DFT results

Formula & Case & Method & Remark & Relaxation energy in charge state 0, from the equilibrium geometry of charge state -1 [eV] & Relaxation energy in charge state -1, from the equilibrium geometry of charge state 0 [eV] \\
\hline
m-hafnium oxide & boron interstitial, total magnetic moment 1 μB for q = 0 and 0 μB for q = -1 & DD-r²SCAN & one charge is never the lowest (negative U); such values missed their lab check & 1.57 & 1.26 \\